## shorted capacitor of polar (Pca21) Hf0.5Zr0.5O2 (001) on Ti-ended TiN(111) and under Mo(110), 8 cation planes thick, ordered alloy, rock-salt TiN and bcc Mo strained to fit the film, abrupt single-domain model, polarization counted from cubic fluorite, polarized toward the top interface, at the interface that the polarization points away from
r2SCAN+rVV10 results
remark: not checked against measurements
areal density of contacts from the film's Hf to the electrode's Ti: 13.9 per nm²
shortest length of contacts from the film's Hf to the electrode's Ti: 2.95 Å
mean length of contacts from the film's Hf to the electrode's Ti: 3.47 Å